First-principles data

K2ZrSi3O9 (space group P63/m), O vacancy, site 6h at 0.48 0.39 0.25
functional: HSE06 hybrid DFT
(2+/0) level relative to the valence band maximum: 3.09 eV
(2+/0) level's depth below the conduction band minimum: 3.59 eV

Bi3GaS6 (space group Cmc21), Fe on Ga's site
functional: HSE06 hybrid DFT
(0/1−) level relative to the valence band maximum: 1.26 eV
(0/1−) level's depth below the conduction band minimum: 0.88 eV